Q: What does LDA give for Al3 Ni1 Ru2 (Cmmm) (remark: without LO-TO splitting)?
A: The highest-frequency Γ mode without LO–TO splitting is 419 cm⁻¹.

Task: estimate the PET-OMAD-S (machine-learned potential) result for B1 In4 Sb5 (Imm2) (-0.5% biaxial strain parallel to (001)) (remark: without LO-TO splitting).
Answer: highest-frequency Γ mode without LO–TO splitting 519 cm⁻¹

Q: What does rVV10 give for YIrH6 (R-3m) (remark: without LO-TO splitting)?
A: The highest-frequency Γ mode without LO–TO splitting is 2124 cm⁻¹.

Q: What does rVV10 give for I6 V1 Zr1 (P3̄1m) (8 GPa) (remark: not the ground state; without LO-TO splitting)?
A: The highest-frequency Γ mode without LO–TO splitting is 238 cm⁻¹.

Task: estimate the r²SCAN result for Ge3 N8 Si2 Sn1 (R3m) (remark: without LO-TO splitting).
Answer: highest-frequency Γ mode without LO–TO splitting 972 cm⁻¹

Q: What does MACE-MPA-0 (machine-learned potential) give for Ge4S2SeTe (Cm) (remark: without LO-TO splitting)?
A: The highest-frequency Γ mode without LO–TO splitting is 245 cm⁻¹.

Task: estimate the HSE result for Ca2 Ge2 Ni1 Pt1 (P4̄m2) (remark: without LO-TO splitting).
Answer: highest-frequency Γ mode without LO–TO splitting 217 cm⁻¹

Task: estimate the r²SCAN result for ordered Ge₀.₇₅Si₀.₂₅ (R3̄m) (remark: without LO-TO splitting).
Answer: highest-frequency Γ mode without LO–TO splitting 470 cm⁻¹

Q: What does r²SCAN give for Bi1 O6 Ra2 Sc1 (Fm3̄m) (remark: without LO-TO splitting)?
A: The highest-frequency Γ mode without LO–TO splitting is 670 cm⁻¹.

Q: What does r²SCAN give for Co1 Ge1 (Pnma) (remark: without LO-TO splitting)?
A: The highest-frequency Γ mode without LO–TO splitting is 304 cm⁻¹.

Q: What does PET-OMat-S (machine-learned potential) give for chalcopyrite AgGaTe₂ (+1.5% biaxial strain parallel to (110)) (remark: without LO-TO splitting)?
A: The highest-frequency Γ mode without LO–TO splitting is 186 cm⁻¹.

Task: estimate the GGA-PBEsol result for Ge1 Si3 Sn2 (P3m1) (remark: without LO-TO splitting).
Answer: highest-frequency Γ mode without LO–TO splitting 452 cm⁻¹

Q: What does r²SCAN give for B1 Cs3 O3 (P6₃/m) (remark: without LO-TO splitting)?
A: The highest-frequency Γ mode without LO–TO splitting is 1205 cm⁻¹.

Q: What does SevenNet-l3i5 (machine-learned potential) give for O6 Os2 Sr1 (P3̄1m) (+0.5% biaxial strain parallel to (0001)) (remark: without LO-TO splitting)?
A: The highest-frequency Γ mode without LO–TO splitting is 639 cm⁻¹.

Task: estimate the GGA-PBEsol result for Co3 Ta1 Ti4 (P4/mmm) (remark: without LO-TO splitting).
Answer: highest-frequency Γ mode without LO–TO splitting 323 cm⁻¹

Q: What does MACE-MPA-0 (machine-learned potential) give for HfNi2P2 (P-3m1) (remark: without LO-TO splitting)?
A: The highest-frequency Γ mode without LO–TO splitting is 331 cm⁻¹.

Q: What does rVV10 give for Hf1 S2 Se2 Zr1 (Cm) (+3% [010] uniaxial strain) (remark: without LO-TO splitting)?
A: The highest-frequency Γ mode without LO–TO splitting is 285 cm⁻¹.

Q: What does HSE give for Ge4 Mg2 S3 Se3 (Cm) (remark: without LO-TO splitting)?
A: The highest-frequency Γ mode without LO–TO splitting is 288 cm⁻¹.

Task: estimate the GGA-PBEsol result for LaSi2Al2 (I4/mmm) (remark: without LO-TO splitting).
Answer: highest-frequency Γ mode without LO–TO splitting 340 cm⁻¹

Q: What does MACE-MPA-0+D3(BJ) (machine-learned potential) give for Bi1 I1 Zn1 (Cmcm) (remark: without LO-TO splitting)?
A: The highest-frequency Γ mode without LO–TO splitting is 170 cm⁻¹.

Task: estimate the GGA-PBEsol result for Ba1 Fe1 O3 (Pm3̄m) (-2.25% equibiaxial strain in (001), other strain components zero) (remark: without LO-TO splitting).
Answer: highest-frequency Γ mode without LO–TO splitting 500 cm⁻¹

Q: What does GGA-PBEsol give for C2 Cs1 S6 Sc1 (R3̄) (lattice fixed to that of CsAlC₂S₆) (remark: without LO-TO splitting)?
A: The highest-frequency Γ mode without LO–TO splitting is 915 cm⁻¹.

Q: What does LDA give for Ba1 F6 Si1 (R3̄m) (+3% [0001] uniaxial strain) (remark: without LO-TO splitting)?
A: The highest-frequency Γ mode without LO–TO splitting is 731 cm⁻¹.

Q: What does GGA-PBEsol give for Ba2 Co1 Cu2 O2 Se2 (I4/mmm) (remark: without LO-TO splitting)?
A: The highest-frequency Γ mode without LO–TO splitting is 445 cm⁻¹.

Task: estimate the GGA-PBEsol result for cadmoselite (CdSe) (-1.5% [112̄0] uniaxial strain) (remark: without LO-TO splitting).
Answer: highest-frequency Γ mode without LO–TO splitting 185 cm⁻¹

Task: estimate the GGA-PBEsol result for Sc1 Zn2 (P3̄m1) (remark: without LO-TO splitting).
Answer: highest-frequency Γ mode without LO–TO splitting 255 cm⁻¹

Task: estimate the GGA-PBEsol result for Ag4 Mg1 Ti1 (Cmmm) (remark: without LO-TO splitting).
Answer: highest-frequency Γ mode without LO–TO splitting 258 cm⁻¹

Task: estimate the GGA-PBEsol result for ScInW2N6 (Pm) (-3% biaxial strain in the (100) plane, other dimensions held) (remark: without LO-TO splitting).
Answer: highest-frequency Γ mode without LO–TO splitting 993 cm⁻¹

Q: What does HSE06+D3 give for Mg1 Te4 Y2 (R3̄m) (lattice fixed to that of MgBi₂Te₄) (remark: without LO-TO splitting)?
A: The highest-frequency Γ mode without LO–TO splitting is 239 cm⁻¹.

Q: What does PET-OMat-S (machine-learned potential) give for Cr1 Ta5 (C2/m) (remark: without LO-TO splitting)?
A: The highest-frequency Γ mode without LO–TO splitting is 216 cm⁻¹.

Q: What does GGA-PBEsol give for Ga1 Nb1 (Cmcm) (remark: without LO-TO splitting)?
A: The highest-frequency Γ mode without LO–TO splitting is 304 cm⁻¹.

Q: What does HSE12 give for Cu1 Ir1 V1 W1 (Pmmm) (remark: without LO-TO splitting)?
A: The highest-frequency Γ mode without LO–TO splitting is 292 cm⁻¹.